Simulation summary

* one He atom on free-standing monolayer h-BN with a triangular nine-atom hole (six B and three N) whose 9 rim atoms each carry one H: rev-vdW-DF2 on r²SCAN+rVV10 geometries (remark: r2SCAN+rVV10 missed its lab check on the few such cases measured; partly strain, at r2SCAN+rVV10's lattice constant; only a gas that has settled in a well meets a barrier) saddle-point energy for passage through the sheet, referenced to the gas phase -0.001 eV
* single Ne atom on a freestanding 1H-WS2 monolayer with one S vacancy in the top surface: rev-vdW-DF2 on r²SCAN+rVV10 geometries (remark: r2SCAN+rVV10 missed its lab check on the few such cases measured; partly strain, at r2SCAN+rVV10's lattice constant) saddle-point energy for passage through the sheet, referenced to the gas phase 9.06 eV, barrier to pass through the sheet from its physisorption well on the upper side 9.12 eV
* one Cl2 molecule on free-standing graphene with a six-atom hole (one ring) whose 6 rim atoms each carry one H: r²SCAN+rVV10 (remark: r2SCAN+rVV10 missed its lab check on the few such cases measured; Cl comes free of the sheet; one such state, which may not be the lowest) energy relative to the free gas (dissociated) -0.69 eV
* one Ne atom on free-standing monolayer h-BN with a divacancy: RPBE-D3(0) on r²SCAN+rVV10 geometries (remark: r2SCAN+rVV10 missed its lab check on the few such cases measured; bonds of the sheet break open; partly strain, at r2SCAN+rVV10's lattice constant) saddle-point energy for passage through the sheet, referenced to the gas phase 3.41 eV, activation energy for permeation from the physisorbed state 3.44 eV, energy barrier from the in-pore well to the highest point of the permeation path 3.44 eV
* one Ar atom on free-standing monolayer h-BN with a triangular nine-atom hole (six B and three N) whose 9 rim atoms each carry one H: r²SCAN+rVV10 (remark: r2SCAN+rVV10 missed its lab check on the few such cases measured) saddle-point energy for passage through the sheet, referenced to the gas phase 0.064 eV, adsorption energy E_ads in the physisorbed state (negative when bound) -0.127 eV, activation energy for permeation from the physisorbed state 0.191 eV
* Xe/SiO2 (one atom on a pristine free-standing hexagonal bilayer): RPBE-D3(0) on r²SCAN+rVV10 geometries (remark: r2SCAN+rVV10 missed its lab check on the few such cases measured; partly strain, at r2SCAN+rVV10's lattice constant) saddle-point energy for passage through the sheet, referenced to the gas phase 3.56 eV, activation energy for permeation from the physisorbed state 3.72 eV, energy barrier from the in-pore well to the highest point of the permeation path 2.31 eV
* Ar/SiO2 (one atom on a pristine free-standing hexagonal bilayer): rev-vdW-DF2 on r²SCAN+rVV10 geometries (remark: r2SCAN+rVV10 missed its lab check on the few such cases measured; partly strain, at r2SCAN+rVV10's lattice constant) saddle-point energy for passage through the sheet, referenced to the gas phase 1.16 eV, activation energy for permeation from the physisorbed state 1.26 eV, energy barrier from the in-pore well to the highest point of the permeation path 1.06 eV
* one Xe atom on free-standing graphene with a ten-atom hole (two fused rings) whose 8 rim atoms each carry one H: rev-vdW-DF2 on r²SCAN+rVV10 geometries (remark: r2SCAN+rVV10 missed its lab check on the few such cases measured; partly strain, at r2SCAN+rVV10's lattice constant) saddle-point energy for passage through the sheet, referenced to the gas phase 0.59 eV, activation energy for permeation from the physisorbed state 0.75 eV